DFT results

Q: What does optB88-vdW//rev-vdW-DF2 give for N(CH₃)₂ elimination from surface-bound Mo(N(CH₃)₂)4, giving adsorbed Mo(N(CH₃)₂)3 and adsorbed N(CH₃)₂, on Mo(321) with 10.8 O atoms/nm² preadsorbed (A = 1.67 nm²) (remark: the same calculation in rev-vdW-DF2 missed its lab check on clean surfaces' barriers; the barrier may be far too high, as the path may not begin at the reactant's lowest pose; the layer rearranges into a higher form than its reference, and a lower one may exist)?
A: The ETS relative to the gas-phase reactant is -3.00 eV.